Calculated properties

| Compound | System | Theory | Remark | Carbon 1s core-electron binding-energy shift relative to C bonded to 3 H and N in gaseous Hf(NMe2)4, averaged over 8 such atoms [eV] |
|---|---|---|---|---|
| fluorinated monoclinic HfO2(-111), with 18.3 F per nm² | C atom (bonded to 3 H and N; one of 8 alike) of intact adsorbed Hf(NMe2)4, coverage 0.76 per nm² | PBEsol ΔSCF on r2SCAN+rVV10 geometries | not checked against measurements; the surface is metastable, as it has a lower form; a bond of the surface opens | 1.29 |